Calculated properties

Within r2SCAN+rVV10, a bilayer of H-MoSeTe (Se-Mo-Te from the bottom) in AbA BaB stacking (stacking notation starts at the bottom, capitals mark anions) (remark: not checked against measurements) is found to have a calculated VBM–CBM gap of 0.7 eV.